Calculated properties

Task: estimate the PBEsol result for zinc silicon phosphide in R3m, #160.
Answer: density of states within about 0.2 eV of the Fermi level 0.144 states/eV per atom

Q: What does r2SCAN give for CSi3 in P21/m?
A: The density of states within about 0.2 eV of the Fermi level is 0.131 states/eV per atom.

Q: What does rev-vdW-DF2 give for Pb₆SiC₃ in R3m, #160?
A: The volume is 22.5 Å³/atom.

Task: estimate the PBE result for Hf₂SSe₂Te in P3m1, #156 (at 2 gigapascals).
Answer: density of states within about 0.2 eV of the Fermi level 0.217 states/eV per atom

Task: estimate the r2SCAN result for HgZnGaSb₂ in P2/m, #10.
Answer: computed band gap 0.00 eV

Task: estimate the PBEsol result for AsSbSeTe₂ in Cm, #8.
Answer: volume 27.8 Å³/atom

Task: estimate the PBE+rVV10L result for CSiO₄ in F-43m, #216.
Answer: lowest optical phonon at the zone centre (negative if imaginary) -220.6 cm⁻¹

Task: estimate the LDA result for Li₃Cd in Fm-3m, #225 (+1.5% uniaxial strain parallel to [111]).
Answer: volume 16.5 Å³/atom